{"compound": "m-HfO2", "system": "(010) facet, 7.7 Å film", "experimental value": "HfO2 (phase not stated): electron affinity 2.5 eV", "method": "DFT (LDA)", "electron affinity [eV]": 2.06}
{"compound": "alpha-W", "system": "(111) facet, 15.6 Å film", "method": "DFT-PBE", "density of states at the Fermi level [states/eV per atom]": 0.428}
{"compound": "HfY2SiO7", "space_group": "Cm", "method": "DFT-PBEsol", "remark": "doubtful", "hole mass (harmonic mean over directions) [m_e]": 1.671}
{"compound": "L12 Ag3Au", "space_group": "Pm-3m", "method": "DFT-PBEsol", "longitudinal speed of sound in a polycrystal [km/s]": 3.735, "transverse speed of sound in a polycrystal [km/s]": 1.659, "elastic Debye temperature [K]": 218.2}
{"compound": "Zr3Hf2C2N3", "space_group": "Immm", "method": "DFT-PBEsol", "lattice constant a [Å]": 3.243, "lattice constant b [Å]": 4.563, "lattice constant c [Å]": 16.20, "density [g/cm³]": 9.648, "mean distance to the nearest neighbour [Å]": 2.264, "mean distance from C to its 6 nearest neighbours [Å]": 2.286}
{"compound": "Rh2Ni3Y", "space_group": "P6/mmm", "method": "DFT-PBE", "density of states within about 0.4 eV of the Fermi level [states/eV per atom]": 1.392, "spin polarisation near the Fermi level [%]": -23.61, "largest spin moment on one atom [μB]": 0.378}
{"compound": "Sn7Si5", "space_group": "P3m1", "method": "MS2", "density of states within about 0.4 eV of the Fermi level [states/eV per atom]": 0.158}
{"compound": "ilmenite SnCdO3", "method": "DFT-PBEsol", "volume [Å³/atom]": 12.9}
{"compound": "ZrBeB", "system": "slab model of the (11-20) surface, about 8 Å thick (on the ordered crystal's own axes), with Mg for the outermost Be", "method": "DFT-PBEsol", "density of states within about 0.2 eV of the Fermi level [states/eV per atom]": 0.517}
{"compound": "Ru3Pt", "space_group": "Imm2", "system": "(100) surface, 4.1 Å film", "method": "DFT-PBEsol", "work function [eV]": 4.72}
{"compound": "HfGeSi4N8", "space_group": "I-4", "system": "V_Si⁰, 28-atom cell", "method": "DFT-PBEsol", "net spin moment of the cell [μB]": 4, "largest spin moment on one atom [μB]": 0.517}
{"compound": "ZnSiN2", "space_group": "P3m1", "system": "(11-20) facet, 6.1 Å film", "method": "PET-OMat-S (machine-learned potential)", "surface energy [J/m2]": 1.03}
{"compound": "ZnCuPt2", "space_group": "Fm-3m", "system": "(110) facet, 4.2 Å film", "method": "DFT-PBEsol", "mean distance to the nearest neighbour [Å]": 2.597, "distance between the film's outermost nuclei [Å]": 2.487, "shortest distance between two atoms [Å]": 2.592}
{"compound": "TaTiSi4", "space_group": "F222", "system": "Ti_Ta⁰, 36-atom cell, from the pure elements", "method": "PET-OMat-S (machine-learned potential)", "formation energy [eV]": -0.22}
{"compound": "tetragonal ZrOS", "space_group": "P4/nmm", "system": "(100) surface, 5.4 Å film", "method": "rSCAN", "electron affinity [eV]": 4.02}
{"compound": "Zn2CdMg3O6", "space_group": "P3m1", "system": "V_Zn⁰ (site 2 of 2), 36-atom cell", "method": "DFT-PBEsol", "remark": "doubtful: the moment doesn't fit the electron count, so bands are partly filled on this k-mesh", "computed widest gap near the Fermi level [eV]": 1.215, "computed gap between filled and empty levels [eV]": 0.000}
{"compound": "NbTa2C3", "space_group": "I4/mmm", "system": "N_C (next to 4 Nb and 2 Ta), 1 in 15", "method": "DFT-PBEsol", "lattice constant a [Å]": 3.140, "lattice constant c [Å]": 13.33, "mean distance from the doped site to its 6 nearest neighbours [Å]": 2.254, "change in volume per atom [%]": -0.246}
{"compound": "MgF2", "space_group": "Pa-3", "system": "(001) facet, 7.5 Å film", "method": "DFT-PBE", "surface energy [J/m2]": 0.73}
{"compound": "ordered Sc0.75Al0.25N", "space_group": "P-43m", "system": "Al_Sc⁰, 32-atom cell", "method": "DFT-HSE06", "computed widest gap near the Fermi level [eV]": 3.702, "computed gap between filled and empty levels [eV]": 3.702}
{"compound": "alpha-GaAgO2", "system": "(11-20) facet, 4.5 Å film", "method": "DFT-r2SCAN", "mean distance to the nearest neighbour [Å]": 1.921, "distance between the film's outermost nuclei [Å]": 3.049, "shortest distance between two atoms [Å]": 1.822}
{"compound": "Mo2SSe3", "space_group": "Cm", "system": "sheet, 1 layer", "method": "PET-MAD-S 1.6 (machine-learned potential)", "remark": "doubtful: it includes the strain energy of another functional's geometry", "formation energy [eV/atom]": -0.79}
{"compound": "AlGa2Ta", "system": "slab model of the (100) surface, about 8 Å thick, with Tl for the outermost Al", "method": "DFT-PBE", "density of states within about 0.2 eV of the Fermi level [states/eV per atom]": 0.566}
{"compound": "Pb7S2Te5", "space_group": "C2/m", "system": "S_i⁰, 42-atom cell, from the pure elements", "method": "DFT-PBEsol", "formation energy [eV]": 0.98}
{"compound": "Fe2O3", "space_group": "R-3c", "system": "(0001) facet, 8.9 Å film", "experimental value": "Fe2O3 (R-3c): mean surface energy 1.35 J/m² (300 K)", "method": "DFT-PBE", "surface energy [J/m2]": 1.05}
{"compound": "beta-InSe", "space_group": "P6_3/mmc", "system": "V_Se⁰, 32-atom cell, In-rich", "method": "r²SCAN+D3(BJ)", "formation energy [eV]": 1.41}
{"compound": "Bi2Sb4Se6Te3", "system": "S_Se (next to 3 Sb) in a sheet, 1 in 12", "method": "revTPSS", "remark": "doubtful", "ionization energy [eV]": 5.72}
{"compound": "ordered NiGe0.5Si0.5", "space_group": "P2_1", "system": "(100) facet, 13.8 Å film", "method": "DFT-PBEsol", "work function [eV]": 4.64}
{"compound": "In3As2Sb", "space_group": "I-4m2", "method": "DFT-r2SCAN", "lattice constant a [Å]": 4.433, "lattice constant c [Å]": 18.74, "density [g/cm³]": 5.556, "mean distance to the nearest neighbour [Å]": 2.691, "shortest distance between two atoms [Å]": 2.668}
{"compound": "Mg3Cd5Hg2S2Se8", "space_group": "Pm", "method": "DFT (LDA)", "remark": "doubtful: the gap is so narrow that the bands may be inverted", "mean electron effective mass [m_e]": 0.05}
{"compound": "CsCl-type AuLu", "method": "DFT-PBE", "density of states within about 0.4 eV of the Fermi level [states/eV per atom]": 0.522}
{"compound": "Co3Mn", "space_group": "Pmmm", "system": "(110) facet, 8.1 Å film", "method": "DFT-PBE", "work function [eV]": 4.68}
{"compound": "iridarsenite (IrAs2)", "system": "(010) facet, 9.1 Å film", "method": "DFT-r2SCAN", "surface energy [J/m2]": 1.50}